Calculated properties

At the rev-vdW-DF2 level, YSc2InN [P4/mmm, No. 123] shows a DOS near EF (about ±0.4 eV) of 0.488 states/eV per atom.

According to r2SCAN, ordered CaAg3Al0.5Ga1.5 [P-6m2, No. 187] has a DOS near EF (about ±0.4 eV) of 0.367 states/eV per atom.

At the LDA level, Co2Al2PbSi [Imma, No. 74] shows a DOS near EF (about ±0.4 eV) of 0.546 states/eV per atom, a spin polarization ratio near the Fermi energy of 0.57 % and a maximum spin magnetic moment on a single atom of 0.354 μB.

At the PBEsol level, Cr2InB2 [Cmmm] shows a DOS near EF (about ±0.4 eV) of 0.721 states/eV per atom and a Γ-point frequency of the computational cell's topmost phonon branch of 905.0 cm⁻¹.

At the r2SCAN+rVV10 level, MgCd2Ir9 [Imm2, No. 44] shows a DOS near EF (about ±0.4 eV) of 0.621 states/eV per atom.

At the HSEsol level, ordered Mo2.5W0.5Pt [C2/m, No. 12] shows a DOS near EF (about ±0.4 eV) of 0.615 states/eV per atom and an alloy formation enthalpy from the P2/m parent compounds Mo3Pt and W3Pt of -1.311 meV per atom.

At the LDA level, ordered SnSe1.5Te0.5 [P-6m2, No. 187] (remark: doubtful) shows a DOS near EF (about ±0.4 eV) of 0.465 states/eV per atom.

According to HSE06+D3(BJ), PtTiNb2S8 [P3m1, No. 156] has a DOS near EF (about ±0.4 eV) of 0.285 states/eV per atom.

At the HISS level, ordered LaW2Si0.5Ge1.5C [I4mm, No. 107] shows a DOS near EF (about ±0.4 eV) of 0.260 states/eV per atom.

According to rVV10, V3PtS3Se5 [P3m1, No. 156] has a DOS near EF (about ±0.4 eV) of 0.630 states/eV per atom, a spin polarization ratio near the Fermi energy of 64.13 % and a maximum spin magnetic moment on a single atom of 1.143 μB.

At the HSE06 level, Sc2Pb [P6_3/mmc, No. 194] shows a DOS near EF (about ±0.4 eV) of 1.051 states/eV per atom.

According to r2SCAN, Nb10CoRh [C2/m, No. 12] has a DOS near EF (about ±0.4 eV) of 0.889 states/eV per atom.

According to HISS, V4WAl [P4/mmm, No. 123] has a DOS near EF (about ±0.4 eV) of 0.574 states/eV per atom.

At the WC level, ZrNbN2 [P4/mmm, No. 123] shows a DOS near EF (about ±0.4 eV) of 0.448 states/eV per atom.

At the HSE06+D3(BJ) level, TaMo3Se7Te [P3m1, No. 156] (at a pressure of 1.5 GPa) shows a DOS near EF (about ±0.4 eV) of 0.178 states/eV per atom.

At the HSE06 level, Ti2CB [P-3m1, No. 164] shows a DOS near EF (about ±0.4 eV) of 0.280 states/eV per atom.

According to rev-vdW-DF2, Ba2Br5 [Ibam, No. 72] ((001) in-plane biaxial strain of -2.25%) has a DOS near EF (about ±0.4 eV) of 0.314 states/eV per atom, an energy difference ΔE with respect to the unstrained lattice of 6.255 meV per atom and a half-trace of the in-plane stress tensor (compression negative) of -1.389 GPa.

At the HSE06 level, Ni6In5Sn [R32, No. 155] shows a DOS near EF (about ±0.4 eV) of 0.349 states/eV per atom.

According to r2SCAN, TaAs2 [P6_222, No. 180] has a DOS near EF (about ±0.4 eV) of 0.499 states/eV per atom and a Γ-point frequency of the computational cell's topmost phonon branch of 211.0 cm⁻¹.

At the AM05 level, Ni3CuPt2 [C2/m, No. 12] shows a DOS near EF (about ±0.4 eV) of 1.403 states/eV per atom, a spin polarization ratio near the Fermi energy of -47.52 % and a maximum spin magnetic moment on a single atom of 0.669 μB.

At the LDA level, TiRhNi2 [P4/mmm] shows a DOS near EF (about ±0.4 eV) of 0.878 states/eV per atom, a spin polarization ratio near the Fermi energy of -2.21 % and a maximum spin magnetic moment on a single atom of 0.038 μB.

At the HSE06 level, YHfTiIr2 [F222, No. 22] shows a DOS near EF (about ±0.4 eV) of 0.679 states/eV per atom, a Γ-point frequency of the computational cell's topmost phonon branch of 288.6 cm⁻¹ and an alloy formation enthalpy from the I4/mmm parent compounds YTi2Ir2 and YHf2Ir2 of 26.02 meV per atom.

According to WC, CrRu2Sn [R-3m, No. 166] has a DOS near EF (about ±0.4 eV) of 0.469 states/eV per atom and a maximum spin magnetic moment on a single atom of 2.310 μB.

According to PBEsol, BaEuRu2Ir2Ge4 [C222, No. 21] has a DOS near EF (about ±0.4 eV) of 1.011 states/eV per atom, a spin polarization ratio near the Fermi energy of 60.82 %, an arithmetic mean of the Voigt and Reuss shear moduli of 65.04 GPa, a polycrystalline Young's modulus (Hill) of 161.2 GPa, a Γ-point frequency of the computational cell's topmost phonon branch of 272.3 cm⁻¹ and a maximum spin magnetic moment on a single atom of 6.730 μB.

According to LDA, ZrSn3Se8 [R-3m, No. 166] has a DOS near EF (about ±0.4 eV) of 0.391 states/eV per atom.

According to PBEsol, FeNi5Ga2 [I4/mmm, No. 139] has a DOS near EF (about ±0.4 eV) of 0.884 states/eV per atom, a spin polarization ratio near the Fermi energy of -53.25 %, an arithmetic mean of the Voigt and Reuss shear moduli of 77.64 GPa, a polycrystalline Young's modulus (Hill) of 206.3 GPa, a Γ-point frequency of the computational cell's topmost phonon branch of 297.6 cm⁻¹ and a maximum spin magnetic moment on a single atom of 2.505 μB.

At the PBEsol level, Ta4NbW [C2/m, No. 12] shows a DOS near EF (about ±0.4 eV) of 1.130 states/eV per atom, an arithmetic mean of the Voigt and Reuss shear moduli of 70.44 GPa, a polycrystalline Young's modulus (Hill) of 190.7 GPa, a Γ-point frequency of the computational cell's topmost phonon branch of 210.2 cm⁻¹, an alloy formation enthalpy from the C2/m parent compounds Ta5W and Nb5W of -6.999 meV per atom and a ν_VRH of 0.354.

At the AM05 level, MoTaNbC3 [P4mm, No. 99] shows a DOS near EF (about ±0.4 eV) of 0.440 states/eV per atom.

At the r2SCAN level, Hf3P4 [I-43d, No. 220] shows a DOS near EF (about ±0.4 eV) of 0.156 states/eV per atom.

According to r2SCAN+D3(BJ)-ATM+SOC, Ta3W6Nb2Mo [Immm, No. 71] has a DOS near EF (about ±0.4 eV) of 0.583 states/eV per atom and an alloy formation enthalpy from the Immm parent compounds TaW2Mo and TaW2Nb of -5.953 meV per atom.

According to HSE06, CaNiSi2 [C2/m, No. 12] has a DOS near EF (about ±0.4 eV) of 0.240 states/eV per atom and a Γ-point frequency of the computational cell's topmost phonon branch of 373.1 cm⁻¹.

At the MS-B86bl level, SrY2Ag2Au [I4mm, No. 107] shows a DOS near EF (about ±0.4 eV) of 0.668 states/eV per atom.